According to r2SCAN+rVV10, a surface W atom (bonded to 10 W, and to C of the adsorbate; 0.1 Å above the adsorbate-free surface's top heavy atom; one of 3 alike) beside reacted AlMe2(OiPr) (split into C4H10AlO (on W) and CH3 (on W)) on clean W(110) (adsorption density 0.88 nm⁻²) (remark: other products may be lower) has a shortest W–W bond length of 2.71 Å, a maximum W–W bond length of 3.15 Å and a substrate–adsorbate bond distance d(W–C) of 2.45 Å.